Simulation summary

We ran SCAN on the (11$\bar{2}$0) face of rhombohedral ordered Cs$_{0.5}$Na$_{0.5}$Cl (R$\bar{3}$m, No. 166) (thickness t = 11.1 Å) and found that its conduction band minimum below the vacuum level is 1.05 eV.

When the (100) surface of AlH3 (Pnnm) (8.1 Å film) is calculated with PBEsol, the conduction band minimum below the vacuum level is 2.99 eV.

We ran HSE06@PBE on the (010) face of monoclinic BaSeO$_{3}$ (P2$_{1}$/m, No. 11) (thickness t = 8.5 Å) and found that its conduction band minimum below the vacuum level is 1.94 eV.

We ran r2SCAN+rVV10 on a two-dimensional (2D) nanosheet of rhombohedral GeBi$_{2}$Te$_{4}$ (R$\bar{3}$m, No. 166) (thickness 1 layer) and found that its conduction band minimum below the vacuum level is 4.11 eV.

When a (110) slab of Ge$_{2}$N$_{2}$O (ca. 9 Å thick, outermost nitrogen exchanged for antimony) is calculated with HSEsol, the conduction band minimum below the vacuum level is 4.45 eV.

We ran PBEsol on the (10$\bar{1}$0) face of rhombohedral ordered Sc$_{0.5}$In$_{0.5}$N (R$\bar{3}$m, No. 166) (thickness t = 3.8 Å) and found that its conduction band minimum below the vacuum level is 4.01 eV.

We ran PBE on the (11-20) surface of TlIn2P3 (P3m1) (8.4 Å film) and found that its conduction band minimum below the vacuum level is 3.99 eV.

We ran PBE+D3 on a two-dimensional (2D) nanosheet of rhombohedral AsSbSe$_{2}$Te (R3m, No. 160) (2-layer-thick film) (remark: doubtful) and found that its conduction band minimum below the vacuum level is 4.79 eV.